When Ag₂BeSiTe₄ (space group #82) (temperature: 300) is calculated with Boltzmann equation in r2SCAN, the r2SCAN BTE lattice thermal conductivity at 300 K, averaged over x, y and z is 1.59 W/(m·K), the lowest principal lattice thermal conductivity at 300 K from the phonon Boltzmann equation with r2SCAN force constants is 1.44 W/(m·K), the highest-to-lowest directional ratio of lattice thermal conductivity κl at 300 K obtained by solving the BTE with r2SCAN force constants is 1.16, the mean relative phonon linewidth at 300 K (BTE, r2SCAN) is 2.75 % and the ratio of coherence conductivity κc to total lattice thermal conductivity κL at 300 K (BTE with the r2SCAN functional) is 5.79 %.
We ran Boltzmann equation in r2SCAN+rVV10 on Be₃PdTe₄ (space group #115) (temperature: 300) and found that its r2SCAN BTE lattice thermal conductivity at 300 K, averaged over x, y and z is 19.75 W/(m·K), its smallest principal value of the lattice thermal conductivity tensor at 300 K from r²SCAN with van der Waals interactions is 5.86 W/(m·K), its ratio of the largest to the smallest principal lattice thermal conductivity at 300 K in r2SCAN with van der Waals interactions is 4.6 and its ratio of coherence conductivity κc to total lattice thermal conductivity κL at 300 K (BTE with the r2SCAN functional) is 0.49 %.
We ran Boltzmann equation in r2SCAN on Al₂MgNb₄O₁₀ (space group #58) (temperature: 300) and found that its r2SCAN BTE lattice thermal conductivity at 300 K, averaged over x, y and z is 34.12 W/(m·K), its lowest principal lattice thermal conductivity at 300 K from the phonon Boltzmann equation with r2SCAN force constants is 5.66 W/(m·K), its highest-to-lowest directional ratio of lattice thermal conductivity κl at 300 K obtained by solving the BTE with r2SCAN force constants is 10.04, its mean relative phonon linewidth at 300 K (BTE, r2SCAN) is 0.59 % and its ratio of coherence conductivity κc to total lattice thermal conductivity κL at 300 K (BTE with the r2SCAN functional) is 1.04 %.
When SSn₂Te (space group #31) (temperature: 300) is calculated with Boltzmann equation in r2SCAN+rVV10, the r2SCAN BTE lattice thermal conductivity at 300 K, averaged over x, y and z is 1.20 W/(m·K), the lowest principal lattice thermal conductivity at 300 K from the phonon Boltzmann equation with r2SCAN force constants is 0.42 W/(m·K), the highest-to-lowest directional ratio of lattice thermal conductivity κl at 300 K obtained by solving the BTE with r2SCAN force constants is 5.16, the mean relative phonon linewidth at 300 K (BTE, r2SCAN) is 2.52 % and the ratio of coherence conductivity κc to total lattice thermal conductivity κL at 300 K (BTE with the r2SCAN functional) is 5.22 %.
We ran Boltzmann equation in r2SCAN on AlBe₂F₇ (space group #5) (temperature: 300, grain: 20) and found that its r2SCAN BTE lattice thermal conductivity at 300 K, averaged over x, y and z is 8.47 W/(m·K), its lowest principal lattice thermal conductivity at 300 K from the phonon Boltzmann equation with r2SCAN force constants is 6.81 W/(m·K), its highest-to-lowest directional ratio of lattice thermal conductivity κl at 300 K obtained by solving the BTE with r2SCAN force constants is 1.58, its mean relative phonon linewidth at 300 K (BTE, r2SCAN) is 1.39 %, its ratio of coherence conductivity κc to total lattice thermal conductivity κL at 300 K (BTE with the r2SCAN functional) is 4.00 % and its direction-averaged κL (r2SCAN, 300 K, 20 nm grains) is 4 W/(m·K).
We ran Boltzmann equation in r2SCAN on Hf₂O₁₃Ta₂Zr₂ (space group #12) (temperature: 300) and found that its r2SCAN BTE lattice thermal conductivity at 300 K, averaged over x, y and z is 8.26 W/(m·K), its mean fractional phonon linewidth ⟨Γ/ω⟩ at T = 300 K from r²SCAN is 2.0 % and its ratio of coherence conductivity κc to total lattice thermal conductivity κL at 300 K (BTE with the r2SCAN functional) is 7.05 %.
When CrLiO₂ (space group #62) (temperature: 300, grain: 20) is calculated with Boltzmann equation in r2SCAN+rVV10 (remark: without scattering by spins), the r2SCAN BTE lattice thermal conductivity at 300 K, averaged over x, y and z is 15.98 W/(m·K), the lowest principal lattice thermal conductivity at 300 K from the phonon Boltzmann equation with r2SCAN force constants is 12.94 W/(m·K), the highest-to-lowest directional ratio of lattice thermal conductivity κl at 300 K obtained by solving the BTE with r2SCAN force constants is 1.65 and the direction-averaged lattice thermal conductivity κL for 20 nm grains at 300 K from dispersion-corrected r2SCAN is 7.1 W/(m·K).
We ran Boltzmann equation in r2SCAN on AlBa₂O₆Ta (space group #225) (temperature: 300, grain: 20) and found that its r2SCAN BTE lattice thermal conductivity at 300 K, averaged over x, y and z is 8.94 W/(m·K), its lowest principal lattice thermal conductivity at 300 K from the phonon Boltzmann equation with r2SCAN force constants is 8.94 W/(m·K), its highest-to-lowest directional ratio of lattice thermal conductivity κl at 300 K obtained by solving the BTE with r2SCAN force constants is 1.00, its mean relative phonon linewidth at 300 K (BTE, r2SCAN) is 1.72 %, its ratio of coherence conductivity κc to total lattice thermal conductivity κL at 300 K (BTE with the r2SCAN functional) is 4.17 % and its direction-averaged κL (r2SCAN, 300 K, 20 nm grains) is 3.5 W/(m·K).
When IrTeSe (space group Pnma) (temperature: 300) is calculated with Boltzmann equation in r2SCAN, the r2SCAN BTE lattice thermal conductivity at 300 K, averaged over x, y and z is 14.82 W/(m·K), the minimum over directions of the r2SCAN lattice thermal conductivity (LTC) at 300 K is 7.93 W/(m·K), the r2SCAN anisotropy ratio (max/min) of the lattice thermal conductivity κL at 300 K is 3.3, the mean fractional phonon linewidth ⟨Γ/ω⟩ at T = 300 K from r²SCAN is 0.3 % and the ratio of coherence conductivity κc to total lattice thermal conductivity κL at 300 K (BTE with the r2SCAN functional) is 0.74 %.
We ran Boltzmann equation in r2SCAN on RbHgAlSe3 (space group P21/c) (temperature: 300) and found that its r2SCAN BTE lattice thermal conductivity at 300 K, averaged over x, y and z is 0.34 W/(m·K), its lowest principal lattice thermal conductivity at 300 K from the phonon Boltzmann equation with r2SCAN force constants is 0.20 W/(m·K), its highest-to-lowest directional ratio of lattice thermal conductivity κl at 300 K obtained by solving the BTE with r2SCAN force constants is 2.75, its mean fractional phonon linewidth ⟨Γ/ω⟩ at T = 300 K from r²SCAN is 4.2 % and its relative coherence contribution to the lattice thermal conductivity at 300 K (r2SCAN) is 30 %.
When AsCd₂Sb (space group #29) (temperature: 300) is calculated with Boltzmann equation in r2SCAN+rVV10, the r2SCAN BTE lattice thermal conductivity at 300 K, averaged over x, y and z is 1.13 W/(m·K), the lowest principal lattice thermal conductivity at 300 K from the phonon Boltzmann equation with r2SCAN force constants is 1.02 W/(m·K), the highest-to-lowest directional ratio of lattice thermal conductivity κl at 300 K obtained by solving the BTE with r2SCAN force constants is 1.31, the mean relative phonon linewidth at 300 K (BTE, r2SCAN) is 4.00 % and the ratio of coherence conductivity κc to total lattice thermal conductivity κL at 300 K (BTE with the r2SCAN functional) is 11.00 %.
When MgO₁₁Ta₄ (space group #5) (temperature: 300) is calculated with Boltzmann equation in r2SCAN, the r2SCAN BTE lattice thermal conductivity at 300 K, averaged over x, y and z is 3.91 W/(m·K), the mean relative phonon linewidth at 300 K (BTE, r2SCAN) is 2.24 % and the ratio of coherence conductivity κc to total lattice thermal conductivity κL at 300 K (BTE with the r2SCAN functional) is 17.32 %.
When CdO₄Sb₂ (space group #135) (temperature: 300) is calculated with Boltzmann equation in r2SCAN, the r2SCAN BTE lattice thermal conductivity at 300 K, averaged over x, y and z is 2.02 W/(m·K), the lowest principal lattice thermal conductivity at 300 K from the phonon Boltzmann equation with r2SCAN force constants is 1.71 W/(m·K), the highest-to-lowest directional ratio of lattice thermal conductivity κl at 300 K obtained by solving the BTE with r2SCAN force constants is 1.55, the mean relative phonon linewidth at 300 K (BTE, r2SCAN) is 3.01 % and the ratio of coherence conductivity κc to total lattice thermal conductivity κL at 300 K (BTE with the r2SCAN functional) is 15.32 %.
We ran Boltzmann equation in r2SCAN on LaNb₃O₆ (space group #182) (temperature: 300) and found that its r2SCAN BTE lattice thermal conductivity at 300 K, averaged over x, y and z is 26.35 W/(m·K), its minimum over directions of the r2SCAN lattice thermal conductivity (LTC) at 300 K is 9.75 W/(m·K), its r2SCAN anisotropy ratio (max/min) of the lattice thermal conductivity κL at 300 K is 3.6, its mean fractional phonon linewidth ⟨Γ/ω⟩ at T = 300 K from r²SCAN is 0.5 % and its ratio of coherence conductivity κc to total lattice thermal conductivity κL at 300 K (BTE with the r2SCAN functional) is 1.38 %.
When ZnAl2SiN4 (space group I-42m) (temperature: 300) is calculated with Boltzmann equation in r2SCAN, the r2SCAN BTE lattice thermal conductivity at 300 K, averaged over x, y and z is 70.46 W/(m·K), the minimum over directions of the r2SCAN lattice thermal conductivity (LTC) at 300 K is 69.6 W/(m·K), the highest-to-lowest directional ratio of lattice thermal conductivity κl at 300 K obtained by solving the BTE with r2SCAN force constants is 1.04, the mean relative phonon linewidth at 300 K (BTE, r2SCAN) is 0.41 % and the ratio of coherence conductivity κc to total lattice thermal conductivity κL at 300 K (BTE with the r2SCAN functional) is 0.24 %.
We ran Boltzmann equation in r2SCAN on CuAu-ordered GaAlN2 (space group P-4m2) (temperature: 300) and found that its r2SCAN BTE lattice thermal conductivity at 300 K, averaged over x, y and z is 145.18 W/(m·K), its minimum over directions of the r2SCAN lattice thermal conductivity (LTC) at 300 K is 118.6 W/(m·K), its highest-to-lowest directional ratio of lattice thermal conductivity κl at 300 K obtained by solving the BTE with r2SCAN force constants is 1.34, its mean relative phonon linewidth at 300 K (BTE, r2SCAN) is 0.33 % and its ratio of coherence conductivity κc to total lattice thermal conductivity κL at 300 K (BTE with the r2SCAN functional) is 0.04 %.
When AgAuO₄Zn₂ (space group #12) (temperature: 300) is calculated with Boltzmann equation in r2SCAN, the r2SCAN BTE lattice thermal conductivity at 300 K, averaged over x, y and z is 15.60 W/(m·K), the minimum over directions of the r2SCAN lattice thermal conductivity (LTC) at 300 K is 8.61 W/(m·K), the r2SCAN anisotropy ratio (max/min) of the lattice thermal conductivity κL at 300 K is 3.1, the mean fractional phonon linewidth ⟨Γ/ω⟩ at T = 300 K from r²SCAN is 1.2 % and the ratio of coherence conductivity κc to total lattice thermal conductivity κL at 300 K (BTE with the r2SCAN functional) is 0.99 %.
We ran Boltzmann equation in r2SCAN+rVV10 on RbTlIn2Se4 (space group I422) (temperature: 300) and found that its r2SCAN BTE lattice thermal conductivity at 300 K, averaged over x, y and z is 0.58 W/(m·K), its lowest principal lattice thermal conductivity at 300 K from the phonon Boltzmann equation with r2SCAN force constants is 0.31 W/(m·K), its highest-to-lowest directional ratio of lattice thermal conductivity κl at 300 K obtained by solving the BTE with r2SCAN force constants is 3.66, its mean relative phonon linewidth at 300 K (BTE, r2SCAN) is 6.10 % and its ratio of coherence conductivity κc to total lattice thermal conductivity κL at 300 K (BTE with the r2SCAN functional) is 21.00 %.
We ran Boltzmann equation in r2SCAN+rVV10 on MgCd7Te16 (space group R-3) (temperature: 300) and found that its r2SCAN BTE lattice thermal conductivity at 300 K, averaged over x, y and z is 0.71 W/(m·K), its lowest principal lattice thermal conductivity at 300 K from the phonon Boltzmann equation with r2SCAN force constants is 0.69 W/(m·K), its highest-to-lowest directional ratio of lattice thermal conductivity κl at 300 K obtained by solving the BTE with r2SCAN force constants is 1.07, its mean relative phonon linewidth at 300 K (BTE, r2SCAN) is 6.15 % and its ratio of coherence conductivity κc to total lattice thermal conductivity κL at 300 K (BTE with the r2SCAN functional) is 29.14 %.
We ran Boltzmann equation in r2SCAN on AlGaO₃ (space group #194) (temperature: 300, grain: 20) and found that its r2SCAN BTE lattice thermal conductivity at 300 K, averaged over x, y and z is 11.88 W/(m·K), its lowest principal lattice thermal conductivity at 300 K from the phonon Boltzmann equation with r2SCAN force constants is 11.83 W/(m·K), its highest-to-lowest directional ratio of lattice thermal conductivity κl at 300 K obtained by solving the BTE with r2SCAN force constants is 1.01, its mean relative phonon linewidth at 300 K (BTE, r2SCAN) is 2.19 %, its ratio of coherence conductivity κc to total lattice thermal conductivity κL at 300 K (BTE with the r2SCAN functional) is 4.66 % and its direction-averaged κL (r2SCAN, 300 K, 20 nm grains) is 6.4 W/(m·K).
We ran Boltzmann equation in r2SCAN on Al6WO12 (space group R-3) (temperature: 300) and found that its r2SCAN BTE lattice thermal conductivity at 300 K, averaged over x, y and z is 14.65 W/(m·K), its minimum over directions of the r2SCAN lattice thermal conductivity (LTC) at 300 K is 14.4 W/(m·K), its highest-to-lowest directional ratio of lattice thermal conductivity κl at 300 K obtained by solving the BTE with r2SCAN force constants is 1.03, its mean relative phonon linewidth at 300 K (BTE, r2SCAN) is 0.83 % and its ratio of coherence conductivity κc to total lattice thermal conductivity κL at 300 K (BTE with the r2SCAN functional) is 4.44 %.
When AlO₆SbTi (space group #102) (temperature: 300) is calculated with Boltzmann equation in r2SCAN, the r2SCAN BTE lattice thermal conductivity at 300 K, averaged over x, y and z is 15.56 W/(m·K), the minimum over directions of the r2SCAN lattice thermal conductivity (LTC) at 300 K is 15.1 W/(m·K), the highest-to-lowest directional ratio of lattice thermal conductivity κl at 300 K obtained by solving the BTE with r2SCAN force constants is 1.08, the mean relative phonon linewidth at 300 K (BTE, r2SCAN) is 1.32 % and the ratio of coherence conductivity κc to total lattice thermal conductivity κL at 300 K (BTE with the r2SCAN functional) is 3.35 %.
When AgGaSTe (space group #9) (temperature: 300) is calculated with Boltzmann equation in r2SCAN, the r2SCAN BTE lattice thermal conductivity at 300 K, averaged over x, y and z is 1.06 W/(m·K), the lowest principal lattice thermal conductivity at 300 K from the phonon Boltzmann equation with r2SCAN force constants is 0.93 W/(m·K), the highest-to-lowest directional ratio of lattice thermal conductivity κl at 300 K obtained by solving the BTE with r2SCAN force constants is 1.39, the mean relative phonon linewidth at 300 K (BTE, r2SCAN) is 3.58 % and the ratio of coherence conductivity κc to total lattice thermal conductivity κL at 300 K (BTE with the r2SCAN functional) is 8.05 %.
We ran Boltzmann equation in r2SCAN on MgBe2S3 (space group Imm2) (temperature: 300, grain: 20) and found that its r2SCAN BTE lattice thermal conductivity at 300 K, averaged over x, y and z is 32.21 W/(m·K), its lowest principal lattice thermal conductivity at 300 K from the phonon Boltzmann equation with r2SCAN force constants is 27.09 W/(m·K), its highest-to-lowest directional ratio of lattice thermal conductivity κl at 300 K obtained by solving the BTE with r2SCAN force constants is 1.47, its mean relative phonon linewidth at 300 K (BTE, r2SCAN) is 0.60 %, its ratio of coherence conductivity κc to total lattice thermal conductivity κL at 300 K (BTE with the r2SCAN functional) is 0.56 % and its direction-averaged κL (r2SCAN, 300 K, 20 nm grains) is 8.1 W/(m·K).